transition-state theory on r²SCAN+rVV10 run on wurtzite CoO(0001) with 5.7 bridging OH per nm² (a model of cobalt's native oxide), carrying the product of O-H* + Mo(NtBu)2(NMe2)2 → O-Mo(NtBu)2(NMe2)* + HNMe2, H2 adsorbed, 1.40 nm² cell (remark: not checked against measurements; the reference surface relaxed to a lower form) finished: log10 of the prefactor of molecular desorption in s⁻¹ at 250 °C = 12.3, log10 of the molecular desorption rate constant in s⁻¹ at 150 °C = 12.5, log10 of the molecular desorption rate constant in s⁻¹ at 250 °C = 12.5, log10 of the molecular desorption rate constant in s⁻¹ at 350 °C = 12.4, log10 of the molecular desorption rate constant in s⁻¹ at 450 °C = 12.4
optB88-vdW//r²SCAN+rVV10 run on a-HfO2 with a surface OH coverage of 6.7 per nm², reaction [C6H5FN]* + HfCl4 → Cl* + [C6H5FN]HfCl3 at a full inhibitor layer of FC6H4NH2 (bound by FC6H4NH2 + OH* → C6H5NF* + H2O; 3.3 per nm²), less one molecule per cell,, supercell area of 1.19 nm² (remark: not checked against measurements; from a constrained structure, not a true saddle; one patch of a glass that a learned potential made) finished: transition-state level, with the zero of energy at the separated reactants = -1.25 eV, activation barrier from the adsorbed state = 1.31 eV
transition-state theory on r²SCAN+rVV10 run on bare tungsten(110), MoCl5 adsorbed on a full inhibitor layer of butylsilane (bound by SiH3(nBu) → SiC4H11* + ½ H2; 4.7 per nm²), supercell area of 1.48 nm² (remark: not checked against measurements; the adsorbed precursor is ionized, so this holds only at about one per cell; with estimated vibrations) finished: kB T² d ln k_des/dT for molecular desorption at 400 °C = 1.14 eV, log10 of the prefactor of molecular desorption in s⁻¹ at 400 °C = 16.8, log10 of the molecular desorption rate constant in s⁻¹ at 250 °C = 5.8, log10 of the molecular desorption rate constant in s⁻¹ at 400 °C = 8.3, log10 of the molecular desorption rate constant in s⁻¹ at 550 °C = 9.8
optB88-vdW//r²SCAN+rVV10 run on hydroxylated (0001) face of hexagonal La2O3 at an areal OH density of 10.0 nm⁻², reaction O-H* + MoF6 → O-MoF5* + HF (with that O pulled off the surface in the product's settled form), supercell area of 1.20 nm² (remark: r2SCAN+rVV10 missed its lab check on barriers; a higher saddle may lie on the way; an unconfirmed saddle; the slab has a lower form; the surface has many forms, and lower ones may exist) finished: transition-state level, with the zero of energy at the separated reactants = -1.60 eV